DFT results

SnSc3 [#221] by DFT (r2SCAN) => refractive index at 589 nm 3.046, extinction coefficient k at 193 nm 2.355
IrSeF [#156] by PET-MAD-S 1.6+D3(BJ) (machine-learned potential) => enthalpy of formation -0.79 eV per atom
CdMg2Li9O3 [#164] by MACE-MPA-0 (machine-learned potential) => G_Hill 25.06 GPa, Young's modulus (Voigt–Reuss–Hill average) 62.59 GPa, elastic stiffness c11 81.46 GPa, elastic stiffness c12 24.84 GPa, elastic stiffness c13 18.41 GPa, elastic stiffness c33 87.65 GPa
Ni4Nb3 [#139], biaxially strained by +1.5% in the (110) plane, cell otherwise fixed by DFT (PBEsol) => calculated bandgap 0.00 eV
GaNi5P [#123], ε_biax = +2% in the (100) plane by DFT (LDA) => average DOS within approximately ±0.2 eV of the Fermi level 0.183 states/eV per atom, ΔE vs. the undeformed cell 8.575 meV/atom, mean in-plane normal stress in the tension-positive convention 5.975 GPa
2H-niobium(IV) sulfide by PBEsol+DMFT => maximum dynamically screened moment of a d shell in the paramagnetic state 0.243 μB, instantaneous d-shell moment (maximum over sites) 1.690 μB, quasiparticle mass renormalisation 1.171
ZnCd2PbSe4 [#6] by optB88-vdW => CBM effective mass 0.16 mₑ
VHf3N [#221], lattice fixed to that of Hf3TaN by DFT (PBEsol) => net magnetization 0.00 μB per atom
Ga2Co3Ni3 [#47] by MACE-MPA-0 (machine-learned potential) => volume per atom 11.6 Å3/atom
Co2PdGeSi2 [P4/mmm] by DFT (r2SCAN) => net magnetization 0.25 μB per atom
TiCrIrZn [F-43m], spins tetrahedral by DFT (LDA) => net magnetization 0.00 μB per atom
Pt2RhCoAl4 [Cmmm] by DFT (PBEsol) => θ_D^el 424.9 K
Pb2SnSSe2 [P-3m1] by PET-MAD-S 1.6 (machine-learned potential) (remark: without LO-TO splitting) => maximum zone-center phonon frequency (no LO-TO splitting) 193 cm^-1
LiAs3O8 [#12] by mBEEF (remark: doubtful: it relaxed to a cell whose proportions differ from the given one's by over 8%) => calculated minimum direct band gap 2.406 eV
CoNi2Ge [P4/mmm], on the lattice of CoNi2Sn by PBEsol+DMFT => maximum dynamically screened moment of a d shell in the paramagnetic state 0.898 μB, instantaneous d-shell moment (maximum over sites) 1.596 μB, quasiparticle mass renormalisation 2.358
Ca2PbI6 [P-31m] by HSE06+D3 => calculated minimum direct band gap 4.112 eV, G_Hill 5.35 GPa, Young's modulus (Voigt–Reuss–Hill average) 13.56 GPa, elastic stiffness c11 27.96 GPa, elastic stiffness c12 7.59 GPa, elastic stiffness c13 4.41 GPa